Calculated properties

Crystal	Space group	measured	Functional	Result
Mo6O17	P-3m1	-	r2SCAN+rVV10	density 4.27 g/cm³; energy above competing phases 21 meV/atom; cohesive energy 5.76 eV/atom; states at Fermi level 0.13 per eV per atom
BaLaAlTiO6	F-43m	-	r²SCAN	density 6.28 g/cm³; energy above competing phases 54 meV/atom; cohesive energy 6.59 eV/atom
NbNiAl	F-43m	-	r²SCAN	density 6.25 g/cm³; energy above competing phases 96 meV/atom; cohesive energy 5.30 eV/atom
SrIrGa4	Pmma	-	r²SCAN	density 7.93 g/cm³; energy above competing phases 37 meV/atom; cohesive energy 3.91 eV/atom; states at Fermi level 0.26 per eV per atom
Ca3SnO3Te	Pmn21	-	r²SCAN	density 4.39 g/cm³; energy above competing phases 123 meV/atom; cohesive energy 4.90 eV/atom
GaVSi7O18	P1	-	r2SCAN+rVV10	density 2.92 g/cm³; energy above competing phases 27 meV/atom; cohesive energy 6.32 eV/atom
LiCoP	Pnma	-	r²SCAN	density 4.55 g/cm³; energy above competing phases -17 meV/atom; cohesive energy 3.90 eV/atom; states at Fermi level 0.47 per eV per atom
La2NdCuAl2O9	P-3c1	-	r²SCAN	density 6.84 g/cm³; energy above competing phases 37 meV/atom
sodium niobium oxide	P-1	NaNbO3 (orthorhombic, Pbcm): density 4.55 g/cm³	r²SCAN	density 3.69 g/cm³; energy above competing phases 58 meV/atom; cohesive energy 5.89 eV/atom
VP2O7	P-1	-	r2SCAN+U	density 2.69 g/cm³; energy above competing phases -9 meV/atom
K6Li4Ba5Mg5H30	I-4	-	r²SCAN	density 2.57 g/cm³; energy above competing phases 55 meV/atom; cohesive energy 2.43 eV/atom
nickel beryllide	Cmcm	NiBe (Pm-3m): density 6.252 g/cm³ (X-ray density)	r²SCAN	density 6.35 g/cm³; energy above competing phases 121 meV/atom; cohesive energy 4.57 eV/atom; states at Fermi level 0.38 per eV per atom
CdBeTe2	Pna21	-	r2SCAN+rVV10	density 5.63 g/cm³; energy above competing phases 18 meV/atom; cohesive energy 3.03 eV/atom
Ra2SrTi2O7	I4/mmm	-	r²SCAN	density 7.15 g/cm³; energy above competing phases 41 meV/atom; cohesive energy 6.09 eV/atom
Ca4Bi4WO13	P4/m	-	r2SCAN+rVV10	density 5.67 g/cm³; energy above competing phases 143 meV/atom; cohesive energy 5.12 eV/atom
La2Ni2Se	Cmmm	-	r²SCAN	density 7.21 g/cm³; energy above competing phases 193 meV/atom; cohesive energy 4.81 eV/atom; states at Fermi level 0.65 per eV per atom
Tl4UO5	I4/m	-	r²SCAN	density 9.59 g/cm³; cohesive energy 4.62 eV/atom
Sc33As8S32	C2/m	-	r2SCAN+rVV10	density 3.54 g/cm³; energy above competing phases 63 meV/atom; cohesive energy 5.63 eV/atom; states at Fermi level 0.27 per eV per atom
K3Bi2SbSe6	C2/m	-	r2SCAN+rVV10	density 5.28 g/cm³; energy above competing phases 9 meV/atom; cohesive energy 3.11 eV/atom
BeB16N16	P3m1	-	r²SCAN	density 3.45 g/cm³; cohesive energy 6.64 eV/atom
ScCuAl2	P4/mmm	-	r²SCAN	density 4.23 g/cm³; cohesive energy 4.13 eV/atom; states at Fermi level 0.239 per eV per atom
Mn5O8	R-3m	Mn5O8 (monoclinic, C2/m): density 4.85 g/cm³ (293 K)	r2SCAN+U	density 4.81 g/cm³; energy above competing phases 4 meV/atom
niobium monophosphide	P63/mmc	NbP (tetragonal, I41md): density 6.5 g/cm³ (298 K)	r²SCAN	density 6.36 g/cm³; energy above competing phases 371 meV/atom; cohesive energy 5.64 eV/atom; states at Fermi level 0.64 per eV per atom
Rb2Sr2Ca5	Cmcm	-	r2SCAN+rVV10	density 1.78 g/cm³; energy above competing phases 31 meV/atom; cohesive energy 1.82 eV/atom; states at Fermi level 1.02 per eV per atom
Ti2Ru4AlSi	P4/mmm	-	r²SCAN	density 8.50 g/cm³; energy above competing phases -9 meV/atom; cohesive energy 6.26 eV/atom; states at Fermi level 0.57 per eV per atom
TaW3B4	Pmm2	-	r²SCAN	density 15.28 g/cm³; energy above competing phases 11 meV/atom; cohesive energy 7.56 eV/atom; states at Fermi level 0.31 per eV per atom
Bi4Sc11MoS24	Pm	-	r²SCAN	density 4.37 g/cm³; energy above competing phases 73 meV/atom; cohesive energy 4.84 eV/atom
Li4Ca4Si2S5	P-3m1	-	r²SCAN	density 2.24 g/cm³; energy above competing phases 33 meV/atom; cohesive energy 4.23 eV/atom
Sc2Hf14Ga5C10Br	P63/mmc	-	r²SCAN	density 10.60 g/cm³; energy above competing phases 27 meV/atom; cohesive energy 6.86 eV/atom; states at Fermi level 0.22 per eV per atom
Cu2CdSi3Se8	I-4	-	r²SCAN	density 4.75 g/cm³; cohesive energy 3.52 eV/atom
Si4N5	C2/m	-	r²SCAN	density 3.01 g/cm³; energy above competing phases 81 meV/atom; cohesive energy 5.89 eV/atom
CsNi3FeO8	R-3m	-	r2SCAN+U	density 4.03 g/cm³; energy above competing phases 70 meV/atom